DFT results

compound, space group, system, theory, E_form [eV per atom]
CaGa2O4 (monocalcium gallate), "Fd-3m, cubic", -, HSE06 hybrid DFT, -2.22
HgSnAs2, "I-42d, tetragonal", -, r²SCAN+rVV10, -0.04
Hg3In, "C222, orthorhombic", -, r²SCAN+rVV10, 0.00
BiCd2O2(AsO4), "Cmc21, orthorhombic", no spin, r2SCAN meta-GGA, -1.41